Simulation summary

crystal; space group; case; method; result
ZrVTi₂Si₄; Cmmm; -; PET-OMat-S (machine-learned potential); lowest optical phonon frequency at Γ (imaginary shown as negative) 103.0 1/cm
KCoNiIn9; P-6m2; +1.2% biaxial strain in the (10-10) plane; DFT (PBEsol); "strain-induced change in total energy 1.579 meV/atom; half-trace of the in-plane stress tensor (compression negative) 1.123 GPa"